First-principles data

## a-InGaO (In:Ga = 1:5), In atom (neighbours O at 2.08, 2.10, 2.15, 2.23 and 2.25 Å; nearest metal Ga at 3.08 Å; 3.14 Å from the defect) at interstitial H (charge 0; as H on metal; nearest metals Ga at 2.2 Å, Ga at 2.9 Å, In at 3.1 Å, Ga at 3.3 Å and Ga at 3.3 Å)
r2SCAN results
remark: a learned potential made the glass; the structure isn't a minimum in HSE06; this form is never the stable one in HSE06
net s spin on the atom (in its PAW sphere): -0.001 electrons
net p spin on the atom (in its PAW sphere): -0.001 electrons
net d spin on the atom (in its PAW sphere): 0.000 electrons

## amorphous InGaZnO4 of low density (5.53 g/cm³), Ga atom (neighbours O at 1.81, 1.82 and 1.83 Å; nearest metal Ga at 2.64 Å; 2.44 Å from the defect) at an O vacancy holding one H (charge 0; as H on metal; the missing O was bonded to 1 In and 2 Ga; nearest metals Ga at 1.6 Å, In at 2.1 Å, Ga at 2.4 Å, In at 3.5 Å and Zn at 3.5 Å)
HSE06 on r2SCAN geometries results
remark: a learned potential made the glass; this form is never the stable one in HSE06
net s spin on the atom (in its PAW sphere): 0.024 electrons
net p spin on the atom (in its PAW sphere): 0.062 electrons
net d spin on the atom (in its PAW sphere): 0.023 electrons

## amorphous Ga-Zn oxide (Ga:Zn = 1:1), O atom (neighbours Ga at 1.89 Å (which has 4 O), Zn at 1.96 Å (3 O), Zn at 1.99 Å (4 O), Zn at 2.31 Å (4 O); 3.2 Å from the defect) at an O vacancy (charge +1; the missing O was bonded to 2 Ga and 1 Zn; nearest metals Zn at 1.9 Å, Ga at 2.1 Å, Ga at 2.3 Å, Ga at 3.2 Å and Zn at 3.2 Å)
HSE06 on r2SCAN geometries results
remark: a learned potential made the glass; it may ionize in a larger cell; this form is never the stable one in HSE06
net s spin on the atom (in its PAW sphere): 0.008 electrons
net p spin on the atom (in its PAW sphere): 0.026 electrons

## amorphous In-Ga-Zn-O (In:Ga:Zn = 1:2:1), Ga atom (neighbours O at 1.84, 1.86, 1.90, 1.97 and 2.24 Å; nearest metal Zn at 2.95 Å; 4.84 Å from the defect) at an O vacancy (charge +1; the missing O was bonded to 2 Ga and 1 Zn; nearest metals Ga at 1.7 Å, Zn at 2.0 Å, Ga at 2.6 Å, Zn at 3.4 Å and Ga at 3.5 Å)
HSE06 on r2SCAN geometries results
remark: a learned potential made the glass; this form is never the stable one in HSE06
net s spin on the atom (in its PAW sphere): 0.005 electrons
net p spin on the atom (in its PAW sphere): 0.004 electrons
net d spin on the atom (in its PAW sphere): 0.001 electrons

## amorphous In-Ga-Zn-O (In:Ga:Zn = 3:1:1), In atom (neighbours O at 2.08, 2.08, 2.13, 2.20 and 2.22 Å; nearest metal Ga at 3.18 Å; 4.36 Å from the defect) at an O vacancy (charge +1; the missing O was bonded to 3 In and 1 Ga; nearest metals Ga at 1.7 Å, In at 2.2 Å, In at 2.5 Å, In at 2.9 Å and In at 3.4 Å)
r2SCAN results
remark: a learned potential made the glass; this form is never the stable one in HSE06
net s spin on the atom (in its PAW sphere): 0.002 electrons
net p spin on the atom (in its PAW sphere): 0.000 electrons
net d spin on the atom (in its PAW sphere): 0.000 electrons

## amorphous In-Ga-Zn-O (In:Ga:Zn = 3:1:2), O atom (neighbours Zn at 2.01 Å (which has 4 O), Zn at 2.04 Å (4 O), In at 2.12 Å (5 O), In at 2.26 Å (6 O); H at 2.17 Å; 2.17 Å from the defect) at interstitial H (charge 0; as H on metal; nearest metals Zn at 1.8 Å, In at 2.3 Å, In at 2.8 Å, Zn at 3.0 Å and Ga at 3.1 Å)
HSE06 on r2SCAN geometries results
remark: a learned potential made the glass; the structure isn't a minimum in HSE06; this form is never the stable one in HSE06
net s spin on the atom (in its PAW sphere): 0.008 electrons
net p spin on the atom (in its PAW sphere): 0.146 electrons

## amorphous In-Ga-Zn oxide (In:Ga:Zn = 1:1:4), In atom (neighbours O at 2.05, 2.10, 2.15, 2.18 and 2.26 Å; nearest metal Zn at 3.06 Å; 5.45 Å from the defect) at an O vacancy (charge +1; the missing O was bonded to 3 Zn; nearest metals Zn at 1.9 Å, Zn at 1.9 Å, Zn at 2.5 Å, Zn at 3.0 Å and Zn at 3.0 Å)
HSE06 on r2SCAN geometries results
remark: a learned potential made the glass; it may ionize in a larger cell; this form is never the stable one in HSE06
net s spin on the atom (in its PAW sphere): 0.005 electrons
net p spin on the atom (in its PAW sphere): 0.002 electrons
net d spin on the atom (in its PAW sphere): 0.000 electrons

## amorphous Ga2O3, Ga atom (neighbours O at 1.91, 1.98, 2.01, 2.03 and 2.29 Å; nearest metal Ga at 2.81 Å; 1.71 Å from the defect) with the most spin in its sphere at an O vacancy (charge +1; the missing O was bonded to 3 Ga; nearest metals Ga at 1.7 Å, Ga at 2.0 Å, Ga at 2.8 Å, Ga at 3.1 Å and Ga at 3.4 Å)
HSE06 on r2SCAN geometries results
remark: a learned potential made the glass; it may ionize in a larger cell; this form is never the stable one in HSE06
net s spin on the atom (in its PAW sphere): 0.092 electrons
net p spin on the atom (in its PAW sphere): 0.053 electrons
net d spin on the atom (in its PAW sphere): 0.008 electrons

## amorphous In-Ga-Zn oxide (In:Ga:Zn = 1:1:2), In atom (neighbours O at 2.09, 2.12, 2.20, 2.28 and 2.40 Å; nearest metal Zn at 3.21 Å; 2.24 Å from the defect) at an O vacancy (charge +1; the missing O was bonded to 2 In and 1 Ga; nearest metals Ga at 1.8 Å, In at 2.2 Å, In at 2.2 Å, Ga at 3.3 Å and Ga at 3.5 Å)
LAK on r2SCAN geometries results
remark: a learned potential made the glass; it may ionize in a larger cell; this form is never the stable one in HSE06
net s spin on the atom (in its PAW sphere): 0.027 electrons
net p spin on the atom (in its PAW sphere): 0.021 electrons
net d spin on the atom (in its PAW sphere): 0.008 electrons

## amorphous In-Ga-Zn-O (In:Ga:Zn = 2:1:3), O atom (neighbours Zn at 1.97 Å (which has 4 O), In at 2.05 Å (4 O), In at 2.06 Å (5 O); 2.92 Å from the defect) at an O vacancy holding one H (charge 0; as H on metal; the missing O was bonded to 2 In and 1 Zn; nearest metals Zn at 1.8 Å, In at 2.1 Å, In at 2.3 Å, In at 3.4 Å and Zn at 3.4 Å)
HSE06 on r2SCAN geometries results
remark: a learned potential made the glass; it may ionize in a larger cell; this form is never the stable one in HSE06
net s spin on the atom (in its PAW sphere): 0.004 electrons
net p spin on the atom (in its PAW sphere): 0.064 electrons

## a-GaZnO (Ga:Zn = 5:1), Ga atom (neighbours O at 1.86, 1.87, 1.88 and 1.90 Å; nearest metal Ga at 2.90 Å; 2.06 Å from the defect) at an O vacancy (charge +1; the missing O was bonded to 3 Ga; nearest metals Ga at 1.9 Å, Ga at 2.1 Å, Ga at 2.2 Å, Zn at 2.9 Å and Ga at 3.0 Å)
HSE06 on r2SCAN geometries results
remark: a learned potential made the glass; it may ionize in a larger cell; this form is never the stable one in HSE06
net s spin on the atom (in its PAW sphere): 0.012 electrons
net p spin on the atom (in its PAW sphere): 0.010 electrons
net d spin on the atom (in its PAW sphere): 0.005 electrons

## amorphous In-Ga-Zn-O (In:Ga:Zn = 1:3:2), Ga atom (neighbours O at 1.87, 1.89 and 1.89 Å; nearest metal Ga at 2.72 Å; 1.98 Å from the defect) with the most spin in its sphere at an O vacancy holding one H (charge 0; as H on metal; the missing O was bonded to 3 Ga; nearest metals Ga at 1.7 Å, Ga at 2.0 Å, Ga at 2.1 Å, Ga at 3.4 Å and Ga at 3.6 Å)
LAK on r2SCAN geometries results
remark: a learned potential made the glass; this form is never the stable one in HSE06
net s spin on the atom (in its PAW sphere): 0.092 electrons
net p spin on the atom (in its PAW sphere): 0.098 electrons
net d spin on the atom (in its PAW sphere): 0.012 electrons

## a-GaZnO (Ga:Zn = 1:2), Zn atom (neighbours O at 1.90, 1.96 and 2.02 Å; nearest metal Zn at 2.79 Å; 1.71 Å from the defect) with the most spin in its sphere at an O vacancy (charge +1; the missing O was bonded to 4 Zn; nearest metals Zn at 1.7 Å, Zn at 2.1 Å, Zn at 2.1 Å, Zn at 2.6 Å and Zn at 3.2 Å)
HSE06 on r2SCAN geometries results
remark: a learned potential made the glass; this form is never the stable one in HSE06
net s spin on the atom (in its PAW sphere): 0.073 electrons
net p spin on the atom (in its PAW sphere): 0.061 electrons
net d spin on the atom (in its PAW sphere): 0.002 electrons

## amorphous In-Ga-Zn-O (In:Ga:Zn = 5:1:6), In atom (neighbours O at 2.13, 2.15, 2.15, 2.20, 2.22 and 2.42 Å; nearest metal Zn at 3.02 Å; 4.27 Å from the defect) at an O vacancy (charge +1; the missing O was bonded to 1 In, 1 Ga and 2 Zn; nearest metals Zn at 1.8 Å, Zn at 1.8 Å, In at 2.6 Å, Ga at 2.9 Å and Zn at 3.5 Å)
r2SCAN results
remark: a learned potential made the glass; it may ionize in a larger cell; this form is never the stable one in HSE06
net s spin on the atom (in its PAW sphere): 0.003 electrons
net p spin on the atom (in its PAW sphere): 0.000 electrons
net d spin on the atom (in its PAW sphere): 0.000 electrons

## amorphous In-Ga-Zn-O (In:Ga:Zn = 2:1:2), In atom (neighbours O at 2.01, 2.07, 2.08 and 2.09 Å; nearest metal Zn at 3.07 Å; 2.09 Å from the defect) at an O vacancy (charge +1; the missing O was bonded to 2 In and 1 Zn; nearest metals In at 2.0 Å, In at 2.1 Å, Zn at 2.3 Å, Zn at 2.9 Å and Ga at 3.6 Å)
LAK on r2SCAN geometries results
remark: a learned potential made the glass; it may ionize in a larger cell; this form is never the stable one in HSE06
net s spin on the atom (in its PAW sphere): 0.022 electrons
net p spin on the atom (in its PAW sphere): 0.019 electrons
net d spin on the atom (in its PAW sphere): 0.008 electrons

## a-InZnO (In:Zn = 1:5), In atom (neighbours O at 2.09, 2.13, 2.16, 2.18 and 2.21 Å; nearest metal Zn at 2.97 Å; 4.91 Å from the defect) at an O vacancy (charge +1; the missing O was bonded to 1 In and 4 Zn; nearest metals Zn at 2.0 Å, Zn at 2.0 Å, Zn at 2.0 Å, In at 2.5 Å and Zn at 2.7 Å)
r2SCAN results
remark: a learned potential made the glass; it may ionize in a larger cell; this form is never the stable one in HSE06
net s spin on the atom (in its PAW sphere): 0.002 electrons
net p spin on the atom (in its PAW sphere): 0.000 electrons
net d spin on the atom (in its PAW sphere): 0.000 electrons

## a-InZnO (In:Zn = 1:2), In atom (neighbours O at 2.13, 2.13, 2.14, 2.27 and 2.29 Å; nearest metal In at 2.98 Å; 2.21 Å from the defect) at an O vacancy (charge +1; the missing O was bonded to 2 In and 2 Zn; nearest metals In at 2.0 Å, Zn at 2.1 Å, In at 2.2 Å, Zn at 2.9 Å and Zn at 3.5 Å)
r2SCAN results
remark: a learned potential made the glass; it may ionize in a larger cell; this form is never the stable one in HSE06
net s spin on the atom (in its PAW sphere): 0.030 electrons
net p spin on the atom (in its PAW sphere): 0.020 electrons
net d spin on the atom (in its PAW sphere): 0.006 electrons

## a-InGaO (In:Ga = 1:2), In atom (neighbours O at 2.10, 2.11, 2.13, 2.26, 2.31 and 2.34 Å; nearest metal Ga at 3.09 Å; 4.88 Å from the defect) at an O vacancy (charge +1; the missing O was bonded to 3 Ga; nearest metals Ga at 1.9 Å, Ga at 2.0 Å, Ga at 2.5 Å, In at 3.2 Å and Ga at 3.3 Å)
LAK on r2SCAN geometries results
remark: a learned potential made the glass; it may ionize in a larger cell; this form is never the stable one in HSE06
net s spin on the atom (in its PAW sphere): 0.003 electrons
net p spin on the atom (in its PAW sphere): 0.001 electrons
net d spin on the atom (in its PAW sphere): 0.000 electrons

## amorphous In-Ga-Zn oxide (In:Ga:Zn = 1:4:1), Ga atom (neighbours O at 1.80, 1.84 and 1.87 Å; nearest metal Ga at 2.94 Å; 1.86 Å from the defect) with the most spin in its sphere at an O vacancy (charge +1; the missing O was bonded to 1 In and 2 Ga; nearest metals Ga at 1.8 Å, Ga at 1.9 Å, In at 2.2 Å, Ga at 3.0 Å and Ga at 3.2 Å)
LAK on r2SCAN geometries results
remark: a learned potential made the glass; this form is never the stable one in HSE06
net s spin on the atom (in its PAW sphere): 0.060 electrons
net p spin on the atom (in its PAW sphere): 0.087 electrons
net d spin on the atom (in its PAW sphere): 0.014 electrons

## amorphous In-Ga-Zn-O (In:Ga:Zn = 10:1:1), In atom (neighbours O at 2.19, 2.20, 2.21, 2.22, 2.24 and 2.33 Å; nearest metal Zn at 3.02 Å; 4.65 Å from the defect) at an O vacancy (charge +1; the missing O was bonded to 3 In and 1 Zn; nearest metals In at 2.2 Å, In at 2.2 Å, Zn at 2.7 Å, In at 2.8 Å and Zn at 3.7 Å)
LAK on r2SCAN geometries results
remark: a learned potential made the glass; this form is never the stable one in HSE06
net s spin on the atom (in its PAW sphere): 0.004 electrons
net p spin on the atom (in its PAW sphere): 0.004 electrons
net d spin on the atom (in its PAW sphere): 0.002 electrons

## amorphous In-Ga-Zn-O (In:Ga:Zn = 1:3:6), Zn atom (neighbours O at 1.94, 1.95, 1.98 and 2.18 Å; nearest metal Ga at 2.78 Å; 2.96 Å from the defect) at interstitial H (charge 0; as H on metal; nearest metals Zn at 1.8 Å, Ga at 2.8 Å, Zn at 2.9 Å, Zn at 3.0 Å and Zn at 3.2 Å)
HSE06 on r2SCAN geometries results
remark: a learned potential made the glass; the structure isn't a minimum in HSE06; this form is never the stable one in HSE06
net s spin on the atom (in its PAW sphere): -0.001 electrons
net p spin on the atom (in its PAW sphere): -0.001 electrons
net d spin on the atom (in its PAW sphere): 0.000 electrons

## a-InGaO (In:Ga = 3:1), O atom (neighbours In at 2.06 Å (which has 6 O), In at 2.07 Å (6 O), In at 2.14 Å (4 O); 3.14 Å from the defect) at an O vacancy holding one H (charge 0; as H on metal; the missing O was bonded to 2 In and 1 Ga; nearest metals In at 2.0 Å, In at 2.1 Å, In at 3.4 Å, In at 3.5 Å and In at 3.7 Å)
LAK on r2SCAN geometries results
remark: a learned potential made the glass; this form is never the stable one in HSE06
net s spin on the atom (in its PAW sphere): 0.007 electrons
net p spin on the atom (in its PAW sphere): 0.081 electrons

## amorphous Ga-Zn oxide (Ga:Zn = 1:5), O atom (neighbours Zn at 1.97 Å (which has 4 O), Zn at 1.98 Å (4 O), Zn at 2.02 Å (4 O), Zn at 2.05 Å (4 O); 2.67 Å from the defect) at interstitial H (charge 0; as H on metal; nearest metals Zn at 1.7 Å, Zn at 1.8 Å, Zn at 3.0 Å, Zn at 3.2 Å and Zn at 3.3 Å)
LAK on r2SCAN geometries results
remark: a learned potential made the glass; this form is never the stable one in HSE06
net s spin on the atom (in its PAW sphere): 0.003 electrons
net p spin on the atom (in its PAW sphere): 0.073 electrons

## amorphous In-Zn oxide (In:Zn = 1:3), H atom (neighbours Zn at 1.74 Å (which has 4 O), Zn at 1.76 Å (4 O); nearest O at 2.41 and 2.43 Å) with the most spin in its sphere at interstitial H (charge 0; as H on metal; nearest metals Zn at 1.7 Å, Zn at 1.8 Å, Zn at 2.5 Å, Zn at 2.8 Å and Zn at 2.8 Å)
r2SCAN results
remark: a learned potential made the glass; the structure isn't a minimum in HSE06; this form is never the stable one in HSE06
net s spin on the atom (in its PAW sphere): 0.175 electrons